bimolecular oxidative-addition reaction between Ru(CH2CHCHCH2)(CO)2(g) and CH3OH(g) producing RuH(CH2CHCHCH2)(CH3O)(CO)2(g); ωB97X-D3(BJ) (remark: a species has a lower, rearranged form); O···H distance for the cleaved bond in the product 2.55 angstrom; Mayer bond order between the formerly bonded O and H atoms in the product 0.00; r_Ru–O (new bond, product geometry) 2.08 angstrom; Mayer bond order of the new Ru-O bond in the product 0.59; r_Ru–H (new bond, product geometry) 1.58 angstrom; Mayer bond order of the new Ru-H bond in the product 0.89